Computed values

ZnGa2SiAs4 (I-42m)
functional: HISS
calculated band gap: 2.05 eV

Pb4SeTe3 (P4/mmm, #123), +1.5% (110) biaxial strain
functional: DFT-PBEsol
energy relative to the unstrained cell: 5.627 meV/atom
mean in-plane stress, positive in tension: 1.783 GPa

R-Nb2O5 (C2/m), +1% uniaxial strain along [010]
functional: DFT-PBEsol
static dielectric constant: 26.7
experiment: unstrained Nb2O5 (amorphous): static permittivity 40

TeSe2 (C2/m)
functional: vdW-DF2
volume: 31.6 Å³ per atom

La2AuAg3 (Pmm2), at 3 GPa
functional: hybrid DFT (HSE06)
volume: 23.9 Å³ per atom

Ni5Ge (P-1, #2)
functional: hybrid DFT (HSE06)
net magnetic moment: 0.56 μB per atom

GaAl6Sb7 (R3m, #160)
functional: vdW-DF3-opt2
volume: 29.6 Å³ per atom

cesium iodide (P63/mmc, #194)
functional: DFT (r2SCAN)
energy relative to the CsCl type structure: 65.08 meV/atom